Simulation summary

Q: What does ωB97X-D3(BJ) give for gaseous Pd(acac)2 (name: bis(acetylacetonato)palladium)?
A: The center–ligand internuclear distance R(Pd–O) is 1.983 Å, the narrowest O–Pd–O angle is 86 deg and the ∠(O–Pd–O)_max is 180 deg.

Q: What does PBE0-D3(BJ) give for gaseous Pd(dmamp)2 (dmamp: 1-dimethylamino-2-methyl-2-propoxo)?
A: The Pd-O bond length (central atom to ligand) is 1.983 Å, the Pd-N bond length (central atom to ligand) is 2.053 Å, the intrinsic atomic orbital (IAO) charge of the central Pd atom is 0.74 e and the QTAIM atomic charge q(Pd) at the central atom is 0.80 e.

Task: estimate the ωB97X-D3(BJ) result for gaseous Pd(O2CH)2⁻ (doublet, anion of: bis(formato)palladium).
Answer: center–ligand internuclear distance R(Pd–O) 2.319 Å, narrowest O–Pd–O angle 57 deg and ∠(O–Pd–O)_max 180 deg

Q: What does ωB97X-D3(BJ) give for gaseous PdOCl⁺ (triplet, cation of: chlorooxopalladium)?
A: The Pd–O interatomic distance is 1.777 Å, the Pd–Cl interatomic distance is 2.331 Å and the θ(Cl–Pd–O) is 180 deg.

Task: estimate the ωB97X-D3(BJ) result for gaseous PdOCl⁻ (triplet, anion of: chlorooxopalladium).
Answer: Pd–O interatomic distance 1.801 Å, Pd–Cl interatomic distance 2.311 Å and θ(Cl–Pd–O) 180 deg